DFT results

* first transition state in aqueous cleavage of the Si-Ge bond of Si(GeH3)2(OH)-GeH3 (cluster model of SiGe) by HF2⁻ with NH4⁺, 3 further explicit waters, etchant at 1 mol/L, its parts already together, associative path; at this point: Si-F forms: ωB97M-V/SMD//B3LYP-D4 Wiberg bond order between the central Si and the leaving Ge 0.87, intrinsic atomic orbital partial charge on the central silicon atom 0.73 e, q_IAO(leaving Ge) 0.09 e, Wiberg bond index of the forming Si–F bond 0.17
* rhodium aluminide (Pm-3m), vacancy-mediated antimony diffusion, starting from Sb on Rh's site and a vacancy of Rh, whose lowest pair has Sb moved to Al's site: PBEsol on r2SCAN geometries (remark: not checked against measurements; an upper bound; activation energies built on it missed their lab check) activation energy for migration in three dimensions 3.36 eV, E_saddle,max (solute hops) − E_min (solute–vacancy pair) 0.72 eV
* cubic boron nitride, carbon–carbon defect pair (CN–CB), charge +1, spin 1/2, about Cs symmetry, nucleus: B with 3 N at 1.53 to 1.54 Å and 1 C at 1.72 Å, 1.72 Å from the atom with the most spin: hybrid DFT (HSE06) (remark: in a test radical the isotropic part was over 25% off the all-electron value) ¹¹B isotropic HFCC 3.92 MHz, ¹¹B anisotropic hyperfine constant b (A∥ = a + 2b) 12.0 MHz
* isolated neutral Lu–Hg atom pair, lowest electronic state found, spin-unrestricted: scalar-relativistic r2SCAN (remark: spin-contaminated, so the true ground state's may differ) number of unpaired electrons (n_α − n_β) at r = 1.8 Å 1
* clean wz-ZnO(10-10) surface, surface O atom (bonded to 3 Zn, and to In of the adsorbate; 0.1 Å above the adsorbate-free surface's top heavy atom; one of 2 alike) beside the adsorbed product of the step InMe3 → InMe2* + Me*, coverage 0.75 per nm²: r2SCAN on r2SCAN+rVV10 geometries (remark: the product may have lower forms) initial-state Bader charge of O (no core hole) -1.28 e, Bader charge of O with the core hole (hole charge included) -0.81 e, initial-state O 1s CLS range over like atoms (max − min) 0.34 eV
* amorphous Ga-Zn-O with Ga:Zn = 1:2, O atom (bonded to 2 Ga and 1 Zn; 2.84 Å from the defect) at interstitial H (charge -1; as a hydroxyl; nearest metals Zn at 2.5 Å, Zn at 2.6 Å, Ga at 2.7 Å, Zn at 2.7 Å and Ga at 2.7 Å): DFT (r2SCAN) (remark: not checked against measurements; a learned potential made the glass; metals trap two of the electrons, and in HSE06 such forms are almost never as stable as charge +1; includes a lasting rearrangement of the glass; without the cell's charged background, about 0.2 eV higher per unit of positive charge; with the core hole its sign may differ) initial-state ΔBE(O 1s) vs. the O mean in the defect-free film 0.33 eV, initial-state O 1s core-level binding energy shift relative to the same atom in the defect-free structure 0.47 eV
* Sn(NMe2)4 adsorbed on bare hexagonal La2O3(0001), coverage 0.83 per nm², intact: r2SCAN+rVV10 shortest adsorbate–surface N–La distance 2.75 angstrom, shortest adsorbate–surface Sn–O distance 2.13 angstrom, largest-magnitude change in Sn-N bond length on adsorption (signed) 0.108 angstrom, largest-magnitude change in C-N bond length on adsorption (signed) 0.017 angstrom, largest-magnitude change in C-H bond length on adsorption (signed) -0.013 angstrom
* (110) MgF2, ligand transfer F* + Al(CH3)3 → CH3* + AlF(CH3)2, which hands CH3 to a top Mg atom (originally bonded to 5 F; already with 1 CH3 in place of as many F), 1.58 nm² cell: ωB97M-V//r2SCAN+rVV10 (remark: r2SCAN+rVV10 missed its lab check on barriers; no saddle was found; the barrier may be largely the molecule's release from another site; the product has a lower form) energy barrier from the adsorbed state 3.39 eV
* monoclinic (P21/c) Hf0.5Zr0.5O2 with Cr on 18.8% of the cation sites and compensating vacancies on 4.69% of the O sites, stress-free, one quasi-random Hf13Zr13Cr6O61 cell: DFT (PBEsol) (remark: not checked against measurements) shortest lattice parameter of the pseudocubic cell 5.091 angstrom, middle pseudocubic lattice parameter 5.099 angstrom, pseudocubic long-axis length 5.258 angstrom
* the reaction CH3CH2I* → CH3CHI* + H* on Rh(111) precovered with 9.9 CO per nm², 1.01 nm² cell: rev-vdW-DF2 (remark: not checked against measurements; the layer rearranges into a higher form than its reference, and a lower one may exist; an adsorbed state may be short-lived) reaction energy E_rxn, non-interacting separate adsorbates 0.75 eV
* Co atom inserted into amorphous SnO2, charge +3, mean over cells: r2SCAN+rVV10 on r2SCAN geometries (remark: not checked against measurements; a learned potential made the glass; a lower path may be missing) ΔE‡ for 10 Å migration from the lowest-energy site 2.72 eV
* TiN(111), with a full layer of NH in the places of the next N, O atom (in HO2; bonded to O, and to Ti of the surface) of reacted O3 (split into HO2 (with H from the slab, on Ti) and O (on Ti)), coverage 1.08 per nm²: PBEsol ΔSCF on r2SCAN+rVV10 geometries (remark: its lab check passed, but had no case like this; an idealized termination; other products may be lower) BE(O 1s) relative to the Fermi edge with single-line experimental calibration 530.99 eV
* gas-phase formation of Sn(PH2)Cl3 and HCl from SnCl4 and PH3 by protonolysis: ωB97M-V//ωB97X-D3(BJ) reaction enthalpy ΔH_r (298 K) 23.9 kJ mol⁻¹, reaction Gibbs free energy (T = 100 °C, p = 1 bar) 17.4 kJ mol⁻¹, reaction Gibbs free energy (T = 200 °C, p = 1 bar) 15.9 kJ mol⁻¹, reaction Gibbs free energy (T = 300 °C, p = 1 bar) 14.3 kJ mol⁻¹, reaction Gibbs free energy (T = 400 °C, p = 1 bar) 12.6 kJ mol⁻¹
* clean (10-10) surface of ruthenium, recoil ejection of Ru from the surface, kick along the outward normal to the Ru atom, which has 10 Ru-Ru bonds to the surface and lies 0.68 Å below the highest atom, 0.92 nm² cell at 0 K: DFT (r2SCAN) average Ru-Ru bond length to the surface before the kick 2.64 angstrom, Bader partial charge on the recoil ruthenium atom before it is kicked -0.02 e, average Bader charge on the bonded Ru neighbours prior to recoil -0.01 e
* m-HfO2, Tc on Hf's site, charge +2, spin 1/2, about C1 symmetry, nucleus: O with 1 Tc at 1.82 Å and 2 Hf at 2.24 to 2.25 Å, 1.82 Å from the atom with the most spin: PBEsol on HSE06 geometries Fermi contact hyperfine coupling a_iso of ¹⁷O 1.31 MHz, anisotropic ¹⁷O hyperfine coupling constant b (A∥ = a + 2b) -10.6 MHz, ¹⁷O quadrupolar coupling constant C_Q 4.44 MHz, local spin population from Voronoi analysis 0.048 electrons
* the third transition state in the aqueous cleavage of the Nb-N bond of NbO(OH)2-NHNbO(OH)2 (a cluster model of the oxidised surface of a nitride of Nb) by HF, 3 further explicit waters, etchant at 1 mol/L, a path on which the metal first binds the new group; at this point: Nb-N breaks and H transfer: ωB97M-V/SMD//B3LYP-D4 Wiberg bond order between the central Nb and the leaving N 0.08, intrinsic atomic orbital partial charge on the central niobium atom 1.87 e, q_IAO(leaving N) -0.91 e
* amorphous LaAlO3, one N2 molecule, at one cell's bottleneck, centred 1.44 Å from the nearest atom of the undisturbed glass, closest contact N to O 2.56 Å: r2SCAN+rVV10 (remark: not checked against measurements; a learned potential made the glass; bonds of the glass change; what the saddle joins is unconfirmed; the barrier is only a lower bound for its path; a lower path may be missing; the top is approximate, as no saddle converged) permeation barrier (highest point on the lowest-barrier path through the glass, relative to the free gas) 2.78 eV, ΔZPE (permeation barrier) 0.05 eV
* transition state of the gas-phase protolysis Ta((CH3)3CN)(N(CH3)2)3 + (CH3)3CNH2 → Ta((CH3)3CNH)((CH3)3CN)(N(CH3)2)2 + HN(CH3)2, singlet path: ωB97X-D3(BJ) forming H–N bond length 1.30 angstrom, BO_Mayer(H–N) of the forming bond 0.42
* V_O near the Al2SiO5/GaN(0001) interface, 5.0 Å into the amorphous Al2SiO5 from interface 1, the Ga face, (0001), of GaN against Al2SiO5, at a site bonded to 2 Al + 1 Si: HISS (remark: one site in one model; not converged with the cell's size; a lower structure may be missing; the same calculation in HSE06 missed its lab check) +2/0 trap level above the GaN valence band edge 3.18 eV
* amorphous In-Ga-Zn-O (In:Ga:Zn = 10:1:1), O atom (bonded to 4 In; 3.43 Å from the defect) at an O vacancy (charge +2; the missing O was bonded to 2 In and 1 Zn; nearest metals Zn at 1.9 Å, In at 2.2 Å, In at 2.3 Å, In at 3.2 Å and In at 3.5 Å): DFT (r2SCAN) (remark: not checked against measurements; a learned potential made the glass; without the cell's charged background, about 0.2 eV higher per unit of positive charge; with the core hole its sign may differ) initial-state ΔBE(O 1s) vs. the O mean in the defect-free film 0.15 eV, initial-state O 1s core-level binding energy shift relative to the same atom in the defect-free structure -0.03 eV
* Cl on O's site in amorphous Ga-Zn oxide (Ga:Zn = 5:1), at an O site originally bonded to Ga at 1.81 Å, Ga at 1.92 Å, Zn at 2.02 Å: DD-PBE0 (remark: a learned potential made the glass; not checked against measurements; one site in one model) reaction energy for filling the oxygen vacancy with ½Cl2 (charge state 0 → +1, Fermi level at the CBM, negative if favorable) -0.18 eV, reaction energy for filling the oxygen vacancy with ½Cl2 (charge state +2 → +1, Fermi level at the CBM, negative if favorable) -2.67 eV
* HZO (Pc), hydrogen–tungsten defect pair (H_i–W_Hf), net spin 2 μB at charge -1 and 1 μB at charge -2, in a metastable form at charge -1: DD-r2SCAN (remark: the host also self-traps holes; such values missed their lab check) 0 K emission peak width (FWHM) for capture of a VBM hole by the -2 charge state 0.48 eV
* Cu substituting for Si at the Σ5 (210)[001] symmetric tilt grain boundary in fluorite NiSi2, substituting on the most open Si site, one solute atom per 1.30 nm²: DFT (r2SCAN) (remark: not checked against measurements; the solute relaxes over 1 Å off that site) solute binding energy relative to a substitutional site in bulk NiSi2, negative if bound 0.54 eV
* amorphous In-Ga-Zn oxide (In:Ga:Zn = 2:3:1), Zn atom (bonded to 5 O; 3.70 Å from the defect) at interstitial H (charge +1; as a hydroxyl; nearest metals Ga at 2.6 Å, Ga at 2.6 Å, In at 2.7 Å, Zn at 2.8 Å and Ga at 2.8 Å): HSE06 on r2SCAN geometries (remark: such values missed their lab check; a learned potential made the glass; includes a lasting rearrangement of the glass) ⁶⁷Zn C_Q 18.5 MHz